| crystal | case | theory | remark | transition level above valence band of β-Ga2O3 (+1/0) [eV] |
|---|---|---|---|---|
| interstitial H near the interface of amorphous Al2O3 on β-Ga2O3(-201) | 1.1 Å into the amorphous Al2O3 from interface 2, bonded to 1 O at charge +1, bonded to 1 Ga at charge -1 | r2SCAN meta-GGA | one site in one model; one charge is only metastable; the H stays a proton, with its electrons on the stack's own atoms; the same calculation in HSE06 missed its lab check | 4.35 |